Simulation summary

Task: estimate the PET-MAD-S 1.6 (machine-learned potential) result for BaSrAgGe (space group No. 160).
Answer: bulk modulus 17 GPa

Task: estimate the HSE12 result for MgPtSi (space group F-43m).
Answer: bulk modulus 123 GPa

Task: estimate the PBEsol+SOC result for LaAlBr6 (space group No. 225).
Answer: bulk modulus 33 GPa

Task: estimate the r²SCAN result for CaYAu2Ge2 (space group No. 164).
Answer: bulk modulus 69 GPa